Crystal; Symmetry; Theory; Result
ThCr2Si2-type BaRh2As2; I4/mmm; r²SCAN; "density 7.65 g/cm³; energy above competing phases -102 meV/atom; cohesive energy 4.67 eV/atom; states at Fermi level 0.65 per eV per atom"
HgSb4Te7; P-3m1; HSE06+D3; "density 7.38 g/cm³; energy above competing phases 16 meV/atom"
ZnGaAlO4; Cmcm; r²SCAN; "density 5.25 g/cm³; energy above competing phases 145 meV/atom; cohesive energy 5.06 eV/atom"
iron oxide (Fe38O39); P-1; r2SCAN+U; "density 5.77 g/cm³; energy above competing phases 26 meV/atom"